First-principles data

DFT (r2SCAN) predicts that Sc$_{5}$SiSb$_{4}$ (space group Cmcm, orthorhombic) has a magnetization M of 0.00 μB/atom.
DFT (r2SCAN) gives W$_{10}$Ge$_{10}$Si$_{9}$ (space group C2/m, monoclinic) a magnetization M of 0.00 μB/atom.
DFT (r2SCAN) gives SmOBr (space group P4/nmm) (remark: 4f moments left out) a magnetization M of 0.00 μB/atom.
DFT (r2SCAN) gives Ti$_{2}$Sn$_{2}$Nb$_{2}$N$_{3}$ (space group P-3m1, trigonal) a magnetization M of 0.00 μB/atom.
DFT (r2SCAN) predicts that Ag$_{3}$V$_{4}$S$_{8}$ (space group Cm, monoclinic) has a magnetization M of 0.47 μB/atom.
hybrid DFT (HSE06) predicts that Sc7ZrV7O29(CO3) (space group Cm) has a magnetization M of 0.00 μB/atom.
DFT (r2SCAN) gives Ag$_{3}$ZrO$_{4}$ (space group C2/m, monoclinic) a magnetization M of 0.00 μB/atom.
hybrid DFT (HSE06) predicts that Sc$_{2}$O$_{3}$ (space group Pna2$_{1}$, orthorhombic) has a magnetization M of 0.00 μB/atom.
r²SCAN+rVV10 gives BiO (space group R-3m, rhombohedral) a magnetization M of 0.00 μB/atom.
HSEsol predicts that MgAlReN$_{4}$ (space group P4$_{1}$22, tetragonal) has a magnetization M of 0.00 μB/atom.
DFT-PBEsol predicts that Hf10InGa3C6Sb (space group P3m1) has a magnetization M of 0.00 μB/atom.
DFT (r2SCAN) gives Ti$_{4}$Pd$_{20}$AgAu$_{11}$In$_{4}$ (space group P2, monoclinic) a magnetization M of 0.00 μB/atom.
DFT (r2SCAN) predicts that TiRu$_{3}$Ga$_{3}$ (space group Cmcm, orthorhombic) has a magnetization M of 0.00 μB/atom.
r²SCANh gives Mn$_{2}$InTaO$_{6}$ (space group R3, rhombohedral) a magnetization M of 0.00 μB/atom.
DFT (r2SCAN) predicts that Y$_{3}$CoSi$_{4}$ (space group P-62c, hexagonal) (remark: the magnetic order is undecided) has a magnetization M of 0.03 μB/atom.
SCAN gives SrMg$_{2}$N$_{2}$ (space group P-3m1, trigonal) a magnetization M of 0.00 μB/atom.